Computed values

Q: What does vdW-DF-cx give for the Zn_{Ag} defect in La4Au3Ag (Pm) (1 out of 4) (remark: doubtful: it includes the strain energy of another functional's geometry)?
A: The substitution energy E_sub is -0.05 eV.

Task: estimate the PBEsol result for Hf2Zr2SO5 (P1).
Answer: volume 13.7 Å3/atom

Task: estimate the r2SCAN+rVV10 result for a free-standing 2D crystal of ordered MoSe0.5Te1.5 (Cm) (1-layer-thick film).
Answer: mean distance to the closest neighbouring atom 2.625 angstrom, geometric thickness (center to center of the outermost atoms) 3.668 angstrom, cell length a 3.478 angstrom and lattice parameter b 6.020 angstrom

Q: What does HSEsol give for a free-standing 2D crystal of SiBiTe3 (P-31m) (1-layer-thick film)?
A: The IP is 5.74 eV.